First-principles data

Sr-Pd-Al compound Sr2Pd2Al [Fdd2, No. 43], +1% biaxial strain in the (001) plane by DFT (PBEsol) → density of electronic states g(E) within roughly 0.2 eV on either side of the Fermi level 0.537 states/eV per atom, energy difference ΔE with respect to the unstrained lattice 1.257 meV per atom, average in-plane stress (tensile positive) 0.979 GPa